Crystal, Space group, Theory, Volume [Å³ per atom]
Ge3 S1 Te2, I4/mmm, DFT (PBEsol), 24